According to DFT-LDA, Ta$_{4}$Fe$_{4}$BiSb$_{3}$ (P$\bar{4}$3m) (remark: doubtful: it includes the strain energy of another functional's geometry) has an energy of mixing from TaFeSb and TaFeBi in the F-43m structure of 3.909 meV/atom.